Within DFT (r2SCAN), Sn3SiGe4 (P-43m) is found to have a calculated density of 5.249 g/cm3, a mean NN distance of 2.523 angstrom, an a of 5.976 angstrom, an average nearest-neighbor distance around Si (CN = 4) of 2.455 angstrom and an average nearest-neighbor distance around Sn (CN = 4) of 2.635 angstrom.
Within DFT-PBEsol, aluminum on the germanium site (site 1 of 3) in ordered Si₁.₅Ge₁.₅N₄ (Pm) (1/6 substitution) (remark: doubtful: the moment doesn't fit the electron count, so bands are partly filled on this k-mesh) is found to have a total spin moment m_s of the cell of 0.745 Bohr magnetons and a largest single-site spin moment (m_max) of 0.150 Bohr magnetons.
Within PBE+D3(BJ), an isolated sheet of WSSe (P3̄m1) (2 monolayers) is found to have a valence band maximum below the vacuum level of 4.48 eV.
Within DFT (LDA), an isolated sheet of ordered ZrSnS₀.₅Se₃.₅ (Cm) (1 monolayer) is found to have a theoretical band gap of 0.00 eV.
The (100) surface of TaWN2 (Pmn21) (4.6 Å film) was studied in WC, where its electronic DOS in a window of about ±0.2 eV centered on the Fermi energy equals 0.325 states/eV per atom.
AsPV2O8 (Amm2) was studied in HSEsol (remark: doubtful: it includes the strain energy of another functional's geometry), where its ΔE_mix vs. Cmcm PVO₄ and Cmcm AsVO₄ equals 7.988 meV per atom.
An isolated sheet of HfSnS₃Se (Cm) (1 monolayer) was studied in DFT-PBE (remark: doubtful: the gap is so narrow that the bands may be crossed or inverted), where its theoretical E_g^dir equals 0.907 eV.
The (11-20) surface of MgCdAsCl (P3m1) (8.8 Å film) was studied in PBEsol+D3 (remark: doubtful: it includes the strain energy of another functional's geometry), where its surface energy per unit area equals 0.30 J/m².
FePtNi₂(110) surface (Pmmm) (8.4 Å thick layer) was studied in DFT (LDA) (remark: doubtful: it includes the strain energy of another functional's geometry), where its surface energy per unit area equals 2.26 J/m².
ordered Sc₀.₅In₀.₅N (P4/mmm) was studied in PET-OMAD-S (machine-learned potential), where its Debye temperature (elastic) equals 609.7 K.
Yttrium on the lanthanum site in LaAu (Cmcm) (biaxial ε_∥ = -0.5% on (001), 25% Y) was studied in DFT-PBEsol, where its electronic DOS in a window of about ±0.4 eV centered on the Fermi energy equals 0.816 states/eV per atom.
S substituting for P (next to 3 Al and 1 Ga) in Ga2Al3P2As3 (Cm) (25% S) was studied in DFT-PBE, where its theoretical largest gap near E_F equals 1.024 eV and its theoretical HOMO-LUMO gap equals 0.000 eV.